| compound | system | theory | remark | Hf 4f7/2 relative binding energy (substrate line set to zero) [eV] |
|---|---|---|---|---|
| bare monoclinic HfO2(001) | surface Hf atom (bonded to 5 O, and to F and Xe of the adsorbate; 1.0 Å below the adsorbate-free surface's top heavy atom) beside reacted XeF2 (split into Xe (on Hf) and 2 × F (on Hf)), coverage 0.95 per nm² | HSE06 ΔSCF on r2SCAN+rVV10 geometries | its lab check passed, but had no case like this; the surface is metastable, as it has a lower form; other products may be lower; less sure for a transition metal in a compound | 0.27 |